Pb4Se2STe (Cmmm, No. 65) was studied in LDA, where its formation energy per atom equals -0.49 eV per atom.

Within MACE-MPA-0+D3(BJ) (machine-learned potential), ZnGa2SnN4 (I-4) is found to have a formation energy per atom of -0.36 eV per atom.

BaMgCu2Al2 (P-3m1) was studied in r2SCAN-L, where its formation energy per atom equals -0.23 eV per atom.

Within LDA, In6PSb5 (Pmm2) (remark: doubtful: it includes the strain energy of another functional's geometry) is found to have a formation energy per atom of -0.10 eV per atom.

Mn3PtN antiperovskite was studied in SevenNet-0 (machine-learned potential) (remark: not the ground state), where its formation energy per atom equals -0.32 eV per atom.

TaNbCSe2 (C2/m, No. 12) was studied in r2SCAN+D3(BJ), where its formation energy per atom equals -0.93 eV per atom.

Zr2ZnAl (P4/mmm, No. 123) was studied in optB88-vdW (remark: doubtful: it includes the strain energy of another functional's geometry), where its formation energy per atom equals -0.37 eV per atom.

TiNiGe half-Heusler was studied in PBEsol, where its formation energy per atom equals -0.74 eV per atom.

Within PBEsol, NbRhCo3Ni (R3m) is found to have a formation energy per atom of -0.18 eV per atom.

Within HSE06, RhCu4Al3 (P3m1, No. 156) (remark: doubtful: it includes the strain energy of another functional's geometry) is found to have a formation energy per atom of -0.15 eV per atom.

HgAlInSe4 (I-4, No. 82) was studied in r²SCAN (remark: doubtful: it includes the strain energy of another functional's geometry), where its formation energy per atom equals -0.72 eV per atom.

Rh3PtGa2 (P2/m) was studied in r²SCAN, where its formation energy per atom equals -0.50 eV per atom.

Ba3La (Fm-3m) was studied in WC, where its formation energy per atom equals 0.11 eV per atom.

InAl5AsSb5 (P3m1, No. 156) was studied in r²SCAN, where its formation energy per atom equals -0.30 eV per atom.

Within SevenNet-0 (machine-learned potential), KRuO3 (P4/mmm, No. 123) is found to have a formation energy per atom of -1.16 eV per atom.

Within PBEsol, Zn2LaS3 (P-3m1) is found to have a formation energy per atom of -1.01 eV per atom.